Simulation summary

At the HISS level, an ultrathin sheet of NbPdTe2 (P21/c) (2-layer-thick film) shows a work function φ of 4.83 eV.
According to r²SCAN, the (010) Mg2GaGe surface (P21/m) (4.0-Å-thick slab) (remark: doubtful: the gap is so narrow that the bands may be crossed or inverted) has a theoretical minimum direct energy gap of 0.531 eV.
At the OFR2 level, a sheet of TaMoSe4 (Pmma) (1 layer) shows a density of states N(E) averaged over approximately E_F ± 0.2 eV of 0.570 states/eV per atom.
According to PBEsol, the (101) surface of Nb5Mn (P4/mmm) (9.1 Å film) has a surface energy per unit area of 2.66 J m⁻².
According to MS-PBEl, CsKUBr6 (F-43m) (remark: doubtful: it includes the strain energy of another functional's geometry) has an enthalpy of formation of -1.56 eV atom⁻¹.
At the HSE06 level, the (11-20) Y4N3 surface (R-3m) (8.6-Å-thick slab) (remark: doubtful: it includes the strain energy of another functional's geometry) shows a surface energy per unit area of 1.86 J m⁻².
At the MS2 level, Rb2BaSn2Se4 (C2/m) shows a theoretical minimum direct energy gap of 0.888 eV.
According to r²SCAN, B_C (site 1 of 6) in Ta2Mo3CrC6 (P3m1) (1 of 24 replaced) has a unit-cell edge length a of 2.933 Å, a lattice constant c of 16.81 Å, a mean dopant–neighbour distance over the 6 closest atoms of 2.244 Å and a relative change in mean atomic volume of 0.422 %.
At the r²SCAN level, A15 Nb3Ir shows a unit-cell edge length a of 5.150 Å. Experiment gives it a = 5.136 Å (Cr3Si type (A15)).
According to TPSS, Mg5GaSn (P4/mmm) (remark: doubtful) has a density of states N(E) averaged over approximately E_F ± 0.4 eV of 0.281 states/eV per atom.
According to PBEsol, neutral Va_Ga (13-fold site) in HfV6Ga6 (Immm) (26-atom cell, μ_i = μ_i(pure element)) (remark: doubtful: it relaxed to a cell whose proportions differ from the given one's by over 8%) has an E_form of 3.21 eV.
According to HSE06, KYSiSe2S2 (P21) has a mean nearest-neighbor distance d_NN(S) of 2.116 Å and a mean nearest-neighbor distance d_NN(Se) of 2.259 Å.